Calculations on the gas-phase dissociative ionization e⁻ + EtC≡CEt → CH3CH2CCCH2CH2 + H⁺ + 2 e⁻ (parent molecule: 3-hexyne) with B2GP-PLYP-D3(BJ)//ωB97X-D3(BJ) (remark: this method's mean absolute error is over its lab check's limit) yield a thermochemical threshold energy at 0 K of 17.82 eV.
Calculations on the reaction GeH4(g) → GeH3* + H* (dissociative adsorption; GeH3 goes to the Si atom and H to the Ge atom) at two bonded surface atoms (bare Si and bare Ge) on otherwise H-passivated Si(110) surface (1.25 nm² simulation cell) with HSE06-D3(BJ)//r²SCAN+rVV10 (remark: r2SCAN+rVV10 missed its lab check on barriers; a lower path may exist; one fragment hasn't reached its own site) yield an activation barrier (from the adsorbed state) of 0.57 eV, a transition-state energy (relative to the separated reactants) of 0.10 eV and an overall barrier (largest rise from any state to a later one) of 0.57 eV.
Calculations on MoO(C6H6) adsorbed on Mo(111) with rev-vdW-DF2 (remark: this method missed its lab check) yield a formation energy (against Mo(s), CH4(g), H2O(g) and H2(g)) of 2.81 eV.
With r²SCAN with HSE06 band edges + a polaron self-interaction correction, we obtain for P on C's site in Si2CN4 [Aea2] (remark: this method missed its lab check on levels) a zero phonon line (electron capture at charge 0) of 2.86 eV, a relaxation energy (electron capture at charge 0) of 0.80 eV, a mean phonon energy (electron capture at charge 0) of 96 meV, a lower bound on the Huang Rhys factor (electron capture at charge 0) of 8.4, a classical barrier to nonradiative capture (electron capture at charge 0) of 1.31 eV and an emission width at 300 K (electron capture at charge 0) of 0.67 eV.
With r²SCAN on r²SCAN+rVV10 geometries, we obtain for the adsorbed product of the step Pt(MeCp)Me3 → Pt(MeCp)Me2* + Me* on O(2×2)/Ru(0001) surface with hcp-site O at 1/4 ML coverage (adsorbate coverage of 0.99 per nm²) (remark: the product may have lower forms) a work function with the adsorbate of 3.73 eV.
With optB88-vdW//r²SCAN+rVV10, we obtain for the reaction HfCl4 → HfCl3* + Cl* at a full inhibitor layer of pivalic acid (bound by tBuCOOH → C5H9O2* + ½ H2; 3.4 per nm²) on Cu(111) (clean surface) (1.48 nm² periodic slab model) (remark: not checked against measurements; the inhibitors move aside, over an unknown barrier) a reaction energy (from the separated reactants to the adsorbed products) of -1.06 eV.
Calculations on a single HF molecule on freestanding graphene with a pore formed by removing two fused rings (ten carbons) and capping each of the 8 edge atoms with one H (at the transition state for permeation) with r²SCAN+rVV10 yield a distance of its centre of mass from the sheet's mid-plane of 0.71 Å, a lateral distance of its centre of mass from the defect's centre of 0.24 Å, an angle between the line from the molecule's F to its H and the normal that points away from the sheet of 94 degrees, a Bader charge of the molecule of -0.03 e, a shortest distance from the molecule's H to the sheet's H of 1.72 Å and a shortest distance from the molecule's F to the sheet's H of 2.33 Å.
With LAK on r²SCAN geometries, we obtain for InGaZnO$_4$ in the R3m structure with 25% Nb occupancy of the In positions (dopant density 3.1×10²¹ cm⁻³) (crystal with Ga and Zn in separate layers, periodic array of neutral dopants, at the undoped r2SCAN lattice, site symmetry 3m, no spin-orbit coupling) (remark: not checked against measurements; another form is close in energy, and other methods may prefer it; its carriers are neither clearly free nor bound; the conduction band edge is ill-defined) a shift on doping of the lowest level into which the conduction band edge splits (majority spin) of 0.133 eV, a spectral weight of the lowest level into which the conduction band edge splits (majority spin) of 82 %, a shift on doping of the second-lowest level into which the conduction band edge splits (majority spin) of 0.670 eV and a spectral weight of the second-lowest level into which the conduction band edge splits (majority spin) of 12 %.
Calculations on the displacement of 2 H$_2$O from aqueous [In(H$_2$O)$_6$]³⁺ by one C$_2$H$_7$NO to form [In(C$_2$H$_7$NO)(H$_2$O)$_4$]³⁺ (ligand, in any protonation state: ethanolamine) with ωB97M-V/SMD//B3LYP-D4 with 12 explicit outer waters (remark: this method missed its lab check; the method's mean absolute error on like measurements is 1.8 log units; a structure keeps a stray imaginary mode) yield a log10 of the binding constant at 25 °C of 5.4 and a standard Gibbs energy of reaction at 25 °C of -30.6 kJ/mol.
With harmonic transition-state theory on r²SCAN+rVV10//rev-vdW-DF2, we obtain for cyclo[CH(SiCl$_2$)CHCHCHCH]* -> (Cp)* + SiCl$_2$* on Si-terminated Mo$_3$Si(110) (remark: the same calculation in rev-vdW-DF2 missed its lab check on barriers; the barrier may be far too high, as the path may not begin at the reactant's lowest pose) a log10 of the forward rate constant in s⁻¹ (200 °C) of 2.0, a log10 of the forward rate constant in s⁻¹ (300 °C) of 4.2, a log10 of the forward rate constant in s⁻¹ (400 °C) of 5.8 and a log10 of the backward rate constant in s⁻¹ (300 °C, per site at unit coverages) of 7.2.
Calculations on an In atom (bonded to 5 O; 3.21 Å from the defect) at interstitial H (charge +1; as a hydroxyl; nearest metals Zn at 2.6 Å, Ga at 2.6 Å, Zn at 2.7 Å, In at 2.8 Å and In at 3.2 Å) in melt-quenched amorphous InGaZnO$_4$ (quench rate 3 K/ps) with r²SCAN (remark: such values missed their lab check, which had only other elements; a learned potential made the glass; includes a lasting rearrangement of the glass) yield a quadrupole coupling C_Q of ¹¹⁵In of 189 MHz and a field-gradient asymmetry η of 0.69.
Calculations on the reaction HCHO* → CH2* + O* on Ir(111) with rev-vdW-DF2 (remark: this method missed its lab check) yield an activation barrier from the adsorbed reactant of 0.98 eV and an energy of the transition state relative to the gas-phase reactant of -0.09 eV.
Calculations on Pd migration by the vacancy mechanism in TiAl3 [I4/mmm] (on Al's site, paired with a vacancy of Al) with PBEsol on r²SCAN geometries (remark: the same calculation in r2SCAN missed its lab check) yield an activation energy of diffusion at a fixed vacancy concentration of 0.99 eV.
Calculations on Ca$_2$MgPd$_2$ [Immm] (structure optimized with r2SCAN, axes chosen so that c > b > a) with r²SCAN+SOC + Boltzmann transport with a constant mean free path (remark: not checked against measurements) yield a transverse orbital magnetoresistance Δρ/ρ (averaged over three axes, with field times mean free path at 100 T nm) of 1.3 %, a transverse orbital magnetoresistance Δρ/ρ (averaged over three axes, with field times mean free path at 1000 T nm) of 33 %, a longitudinal orbital magnetoresistance Δρ/ρ (averaged over three axes, with field times mean free path at 100 T nm) of 0.73 % and a longitudinal orbital magnetoresistance Δρ/ρ (averaged over three axes, with field times mean free path at 1000 T nm) of 14 %.
With RPBE//r²SCAN+rVV10, we obtain for the reaction N(surface) + 3 HCl(g) → 3 Cl(surface) + NH3(g) on rearranged clean β-Si$_3$N$_4$(0001) following N → 3 Cl substitution at 0.7 sites/nm² (in-plane supercell area: 1.50 nm2) (remark: not checked against measurements; a rebuilt layer, which a real surface needn't reach; its edge-sharing tetrahedra may be unusually reactive) a mean reaction energy (from zero up to this coverage) of -5.28 eV.
With HSE06//r²SCAN+rVV10, we obtain for the reaction HCl(g) → Cl(surface) + 1/2 H2(g) on clean GaAs(110) surface after uptake of 8.9 Cl atoms/nm² (in-plane supercell area: 1.35 nm2) (remark: r2SCAN+rVV10 missed its lab check on metals; a rebuilt layer, which a real surface needn't reach) a mean reaction energy (from zero up to this coverage) of -0.61 eV.